ScTiZr6Cu4 (I4mm, No. 107), under biaxial strain of +2.4% in the (001) plane
functional: PBEsol
computed band gap: 0.00 eV

La2YLuO6 (P21/c)
functional: HSE06
computed band gap: 6.39 eV

Ni3InSn2 (P6/mmm), -3% biaxial strain in the (0001) plane
functional: HSE06
density of states within about 0.2 eV of the Fermi level: 0.232 states/eV per atom
energy relative to the unstrained cell: 25.25 meV/atom
mean in-plane stress, positive in tension: -8.582 GPa

K2MnF2Cl4 (I4/mmm)
functional: PBEsol
volume: 22.4 Å³ per atom

KLiMg2Bi2 (P4mm, No. 99)
functional: LDA
electron effective mass: 0.06 electron masses

Nb3Si5As (C2, No. 5)
functional: HISS
elastic Debye temperature: 685.9 K

SnSiO4 (Cmmm, No. 65), +2% uniaxial strain parallel to [001]
functional: PBEsol
computed smallest direct gap: 1.982 eV

Cs2NbOCl5 (I4mm, No. 107)
functional: HSE06
computed band gap: 3.49 eV